Computed values

compound; functional; barrier height from the adsorbed reactant to the transition state [eV]
CHC* dissociation to C2* + H* at the (10-11) surface of ruthenium; RPBE//rev-vdW-DF2; 1.49